Computed values

Heusler ScCu2Ga (Fm-3m) (r2SCAN structure) was studied in r²SCAN, where its ρ₀ × λ, isotropic constant electron mean free path equals 13.0 ×10⁻¹⁶ Ω m².

Within PBE0-D3(BJ)//ωB97X-D3(BJ), gaseous [LiF]2 (name: lithium fluoride dimer) (remark: not checked against measurements) is found to have a vertical ionization potential of 11.68 eV and an adiabatic IP of 10.17 eV.

Within ωB97X-D3(BJ), gaseous BH2Br⁻ (doublet, anion of: bromoborane) is found to have an energy of zero-point vibrations of 0.499 eV.

The reaction Si-H* + Mo(NtBu)2(NMe2)2 → Si-Mo(NtBu)2(NMe2)* + HNMe2 (ligand exchange on a hydrogen-ended surface) on silicon (100)-(2×1) surface, dimer dangling bonds each saturated by one H (1.18 nm² cell) was studied in RPBE//r2SCAN+rVV10 (remark: not checked against measurements), where its precursor-state adsorption energy before reaction (negative = bound) equals 0.63 eV and its overall reaction energy, from separated reactants to separated products equals 0.44 eV.